First-principles data

Q: What does r2SCAN+rVV10 with HSE06 band edges + a hydrogenic model with r2SCAN's band mass give for Hf on Bi's site in BiSbTe3 [P2/m] (an ordered alloy, in the growth that favours it most, with chemical potentials relative to the elements of -2.5 eV for Hf and -0.34 eV for Bi) (remark: an unsure finite-size correction; not checked against measurements)?
A: The formation energy with Fermi level at valence band top (charge 0) is 0.76 eV.

Q: What does G0W0@r2SCAN + r2SCAN relaxation energies give for an Au_i center in corundum (alumina) (remark: a lower state may be missing; spin-orbit coupling matters here, and is left out; less sure for a partly filled d or f shell; the carriers may be the host's own; the host's gap may be too narrow; the guest may have taken a host atom's site; not converged with the cell's size; not checked against measurements)?
A: The transition level above valence band (+2/+1) is 3.57 eV and the transition level above valence band (+1/-1) is 6.45 eV.

Q: What does DD-PBE0 + transition-state theory with r2SCAN prefactors give for an O vacancy in amorphous InGaZnO4 of low density (5.53 g/cm³) (168-atom sample no. 2) (remark: a learned potential made the glass; not checked against measurements)?
A: The activation energy of the defect's diffusivity (charge +2, 100 to 400 °C) is 1.59 eV and the log10 of the diffusivity's Arrhenius prefactor in cm²/s (charge +2, 100 to 400 °C) is -1.4.

Task: estimate the PBEsol on HSE06 geometries result for an Ag_i center in α-quartz silica (charge +2, spin 1/2, about C2 symmetry, nucleus: Si with 4 O at 1.57 to 1.69 Å, 2.88 Å from the atom with the most spin, mean of 2 alike) (remark: the isotropic part lacks core polarization).
Answer: isotropic ²⁹Si hyperfine coupling a 6.57 MHz and axial ²⁹Si hyperfine coupling b (A∥ = a + 2b) 0.33 MHz

Task: estimate the HSE06//r2SCAN+rVV10 result for monolayer MoS2 (1.40 nm² slab cell).
Answer: highest occupied level of the slab (relative to vacuum) -6.38 eV and lowest unoccupied level of the slab (relative to vacuum) -4.23 eV

Task: estimate the PBEsol on r2SCAN geometries result for substitutional Pt on the Al sublattice at an anti-phase boundary on (110) in nickel monoaluminide [No. 221] (1/2[1-11] translation, with the structure then moved off ideal parallel to the fault plane) (remark: not checked against measurements; the reference site may not be converged).
Answer: segregation energy (on the site nearest the fault plane, negative if bound) -0.282 eV

Q: What does DD-PBE0 give for F on O's site in amorphous In-Ga-Zn oxide (In:Ga:Zn = 5:1:3) (at an O site originally bonded to Zn at 2.10 Å, In at 2.10 Å, In at 2.12 Å, In at 2.33 Å) (remark: a learned potential made the glass; not checked against measurements; one site in one model)?
A: The reaction energy of filling the O vacancy (negative if favourable) (from ½F2, charge 0 when empty and +1 when filled, Fermi level at the conduction band minimum) is -4.02 eV and the reaction energy of filling the O vacancy (negative if favourable) (from ½F2, charge +2 when empty and +1 when filled, Fermi level at the conduction band minimum) is -4.25 eV.

Q: What does r²SCAN give for an interstitial N2 in amorphous InGaZnO_x (In:Ga:Zn = 2:1:1) (defect charge 0, in molecular form as N2, without metal–nitrogen bonding) (remark: a learned potential made the glass)?
A: The N-N bond length is 1.094 Å, the highest harmonic wavenumber of the defect's atoms, with the host held is 2400 cm-1 and the mean Bader charge of that N is -0.02 e.

Q: What does HISS give for a-Al2O3/a-InGaZn4O7 interface with a nearby oxygen vacancy (mixed Al/Zn coordination (2 Al, 2 Zn), 0.1 Å inside a-Al2O3 from interface 1) (remark: one site in one model; a metastable level in HSE06; not converged with the cell's size; the same calculation in HSE06 missed its lab check)?
A: The transition level above valence band of amorphous InGaZn4O7 (+1/0) is 2.85 eV.

Task: estimate the HSE06 (partly with r2SCAN force constants) + T-matrix and Boltzmann transport result for Zn on Si's site in 3C-SiC [F-43m] (neutral, 2 unpaired electrons, 1e20 defects/cm³) (remark: the same calculation in r2SCAN missed its lab check; leaves out scattering by the defect's spin or reorientation; rough, as its spin state depends on the k-points).
Answer: mean phonon-defect scattering rate (2 THz) 1.3 ns⁻¹, mean phonon-defect scattering rate (3 THz) 16 ns⁻¹, mean phonon-defect scattering rate (4 THz) 480 ns⁻¹, mean phonon-defect scattering rate (6 THz) 160 ns⁻¹, mean phonon-defect scattering rate (8 THz) 120 ns⁻¹ and mean phonon-defect scattering rate (12 THz) 85 ns⁻¹

Task: estimate the DFT-LDA result for layered hexagonal (held flat) Al0.67Sc0.33N with B on 16.7% of the cation sites (clamped to the wurtzite phase's (0001) plane at -1% biaxial strain, one quasi-random Al24Sc16B8N48 cell) (remark: not checked against measurements).
Answer: lattice constant a 3.167 Å and lattice constant c 4.679 Å

Q: What does PBE0-D3(BJ)/SMD//B3LYP-D4 give for the aqueous oxidation of the In-P bond of In(OH)2(H2O)-PH2 (a cluster model of InP) by H2O2 (3 further explicit waters, etchant at 1 mol/L, multistep oxidation) (remark: this method missed its lab check; includes the metal's uptake of water; the metal may hold too few waters)?
A: The Gibbs energy of the fourth transition state relative to the separated reactants (In-O forms, 25 °C) is -308.6 kJ/mol, the Gibbs energy of the fourth intermediate relative to the separated reactants (with the bond whole and a new group other than water on the metal after the oxidant has split, 25 °C) is -330.1 kJ/mol, the Gibbs energy of the fifth transition state relative to the separated reactants (2 H transfers, 25 °C) is -295.9 kJ/mol, the Gibbs energy of the fifth intermediate relative to the separated reactants (with the bond whole and a new group other than water on the metal after the oxidant has split, 25 °C) is -299.9 kJ/mol, the Gibbs energy of the sixth transition state relative to the separated reactants (In-P breaks, 25 °C) is -270.1 kJ/mol and the Gibbs energy of the product complex relative to the separated reactants (25 °C) is -355.7 kJ/mol.

Q: What does rev-vdW-DF2 give for Br in place of one Si atom 5.4 Å below the Sc-terminated ScSi(010) surface (axes c < a < b)?
A: The height of Br above the clean surface's top atoms is -4.72 Å, the displacement of Br from the lattice site is 0.66 Å, the distance from Br to the nearest Sc is 2.50 Å, the distance from Br to the nearest Si is 3.00 Å, the Bader charge of Br is -0.95 e and the largest displacement of a host atom is 0.40 Å.

Q: What does rev-vdW-DF2//r2SCAN+rVV10 give for the reaction 1/2 Br2(g) → Br(surface) on initially bare Cu(110), after adsorbing 8.4 Br per nm² (0.72 nm² cell) (remark: r2SCAN+rVV10 missed its lab check)?
A: The mean reaction energy (from zero up to this coverage) is -1.77 eV and the mean reaction energy (from 5.6 per nm² up to this coverage) is -1.20 eV.

Q: What does transition-state theory on r2SCAN+rVV10 give for the reaction HfCl4 → HfCl3* + Cl* at a full inhibitor layer of butyltrihydroxysilane (bound by Si(nBu)(OH)3 → SiC4H11O3* + ½ H2; 5.4 per nm²), less one molecule per cell, on bare W(110) surface (surface cell area 1.48 nm², p = 10 Pa) (remark: not checked against measurements; from a constrained structure, not a true saddle; the final products' energy is unknown; the inhibitors move aside, over an unknown barrier; the reference layer relaxed to a lower form; the top may be a constrained point on the way into the layer; with estimated vibrations)?
A: The log10 of the net rate per site in s⁻¹, ignoring competing reactions (150 °C) is -20.9, the log10 of the net rate per site in s⁻¹, ignoring competing reactions (250 °C) is -17.1 and the log10 of the net rate per site in s⁻¹, ignoring competing reactions (350 °C) is -14.5.

Q: What does PBEsol on HSE06 geometries give for a Mn_i center in silicon (charge +1, spin 2, about C3v symmetry, nucleus: Si with 4 Si at 2.35 to 2.43 Å and 1 Mn at 2.40 Å, 2.4 Å from the atom with the most spin)?
A: The net spin on the atom (in its Voronoi cell) is 0.080 electrons.

Task: estimate the r2SCAN+rVV10 result for the reaction Ru(EtCp)2 → C14H17Ru* + H* (by C-H scission, on the surface's metal atoms; Ru(EtCp)2 = bis(ethylcyclopentadienyl)ruthenium) at a full inhibitor layer of hexanethiol (bound by HexSH → C6H13S* + ½ H2; 5.6 per nm²), less one molecule per cell, on clean TiN(100) surface (in-plane cell area 1.78 nm²) (remark: not checked against measurements; from a constrained structure, not a true saddle).
Answer: transition-state energy (relative to the separated reactants) 2.66 eV, activation barrier (from the adsorbed state) 3.37 eV and shift of the transition-state energy by the inhibitor (inhibited less uninhibited surface, each at its best site) 2.33 eV

Q: What does scalar-relativistic ωB97M-V give for a neutral Kr atom interacting with a second neutral Kr atom in vacuum (collision: head-on, energy: CM frame, electronic state: lowest found) (remark: the same calculation in r2SCAN missed its lab check on noble gases' repulsion below 80 eV)?
A: The distance of closest approach (at 1 eV) is 2.670 Å, the distance of closest approach (at 3 eV) is 2.341 Å, the distance of closest approach (at 10 eV) is 1.950 Å, the distance of closest approach (at 30 eV) is 1.571 Å, the distance of closest approach (at 100 eV) is 1.173 Å and the distance of closest approach (at 300 eV) is 0.876 Å.

Task: estimate the r²SCAN result for an O atom (bonded to 1 In and 3 Zn at 1.91 to 2.22 Å) in amorphous In-Zn oxide (In:Zn = 1:3) (defect-free, quenched sample 3) (remark: such values missed their lab check; a learned potential made the glass).
Answer: quadrupole coupling C_Q of ¹⁷O 1.31 MHz and field-gradient asymmetry η 0.33

Q: What does HSE06 on r2SCAN geometries give for an O atom (bonded to 4 In; 2.60 Å from the defect) at an O vacancy holding one H (charge -1; as H on metal; the missing O was bonded to 4 In; nearest metals In at 1.9 Å, In at 2.0 Å, In at 2.3 Å, In at 2.3 Å and Ga at 3.5 Å) in amorphous indium gallium zinc oxide with an atomic ratio of In:Ga:Zn = 3:1:2 (remark: such values missed their lab check; a learned potential made the glass; metals trap two of the electrons, and in HSE06 such forms are almost never as stable as charge +1; the sign means little, as η is near 1)?
A: The quadrupole coupling C_Q of ¹⁷O is -1.95 MHz.

Q: What does DD-r2SCAN give for a vacancy of Ga next to a vacancy of N in wurtzite GaN [P63mc] (net spin 1 μB at charge +1 and 0 μB at charge 0) (remark: from an extrapolated curve; such barriers missed their lab check, and real ones can be far lower)?
A: The classical capture barrier from the configuration-coordinate curves (hole capture at charge 0) is 0.45 eV.

Q: What does DD-RSH-CAM give for a Cu_Ga center in CuAu-I GaAlAs2 (chemically ordered alloy) (remark: this method missed its lab check)?
A: The highest stable charge is 0.00 e and the lowest stable charge is -2 e.

Task: estimate the LAK on r2SCAN geometries result for the monoclinic β polymorph of Ga2O3 (C2/m) with O-site Se doping (site fraction 2.78%, dopant density 1.6×10²¹/cm³) (periodic array of neutral dopants, site beside 3 Ga (1 of them tetrahedral), at the undoped r2SCAN lattice, no spin-orbit coupling) (remark: not checked against measurements).
Answer: dopant scattering potential for electrons (rms matrix element times cell volume, between states 0.67 Å⁻¹ apart and 1.21 eV from the band edge) 20 eV Å³

Q: What does r2SCAN+rVV10 give for the 180° wall between polar domains on the (10-10) plane of wurtzite Al0.741Mg0.130Zr0.130N (IDB* zigzag wall, one random alloy configuration, 216-site supercell)?
A: The lattice constant a (of a single domain) is 3.216 Å and the lattice constant c (of a single domain) is 5.008 Å.

Q: What does HSE06//r2SCAN+rVV10 give for initially clean monoclinic ZrO2(-111) with 0.8 O per nm² each replaced by 2 F (1.33 nm² slab cell)?
A: The highest occupied level of the slab (relative to vacuum) is -7.62 eV and the lowest unoccupied level of the slab (relative to vacuum) is -2.42 eV.

Q: What does r2SCAN + harmonic transition-state theory give for a-Al2O3/a-InGa3Zn2O8 interface with a nearby oxygen vacancy (0.4 Å into the amorphous Al2O3 from interface 2, total charge +1, reaction: H in the O vacancy → the vacancy + H on a nearby anion) (remark: one path at one site in one model; only H's modes are counted; no tunnelling; not checked against measurements)?
A: The kinetic isotope effect on the forward rate, hydrogen over deuterium (at 125 °C) is 2.1 and the kinetic isotope effect on the forward rate, hydrogen over deuterium (at 400 °C) is 1.7.

Task: estimate the r2SCAN+rVV10 result for Al/Al(1 ML)/Ru(0001) with the overlayer pseudomorphic, single adatom (remark: this method missed its lab check on metal adatoms; the added element's arrangement is assumed).
Answer: adsorption energy from the free atom (negative if bound) -2.736 eV

Task: estimate the dielectric-dependent range-separated hybrid r2SCAN result for In_Sn point defect in suspended monolayer 1T-SnSe2 (remark: the defect holds the carrier little better than the perfect sheet does; such values missed their lab check).
Answer: transition level above valence band (+2/+1) 0.13 eV, transition level below conduction band (+2/+1) 2.23 eV and transition level relative to the vacuum level (+2/+1) -6.91 eV

Q: What does DD-RSH-CAM give for a C_O center in bixbyite indium oxide (remark: the host's gap may be too wide)?
A: The transition level above valence band (+4/+2) is 3.30 eV, the transition level below conduction band (+4/+2) is 0.37 eV, the transition level above valence band (+2/-1) is 3.52 eV and the transition level below conduction band (+2/-1) is 0.16 eV.

Q: What does B3LYP-D4/C-PCM give for the intermediate in the aqueous oxidation of the Ge-Si bond of GeH(OH)2-SiH3 (a cluster model of SiGe) by HO2⁻ (3 further explicit waters, etchant at 1 mol/L, multistep oxidation; at this point: with the bond whole)?
A: The Ge-Si distance (bond to the leaving group) is 2.418 Å.

Task: estimate the r2SCAN+rVV10//rev-vdW-DF2 result for bond scission in CHCC* giving CH* and C2* on C49-TiSi2(021) terminated by Si atoms (lattice constants a < c < b) (remark: the same calculation in rev-vdW-DF2 missed its lab check).
Answer: activation barrier from the adsorbed reactant 1.68 eV

Q: What does r2SCAN+rVV10 give for a freestanding (001)-oriented Hf0.5Zr0.5O2 thin film 6 cation layers thick, cut from the ferroelectric orthorhombic Pca2_1 phase (P ∥ c, alternating Hf/Zr planes, 1×2 cell, 2 OH⁻ (+ face) and 2 H⁺ (− face) adsorbed per 53 Å²) (remark: not checked against measurements; sensitive to the arrangement of H)?
A: The vacuum level at the polarization's positive face minus that at its negative face is 0.95 eV.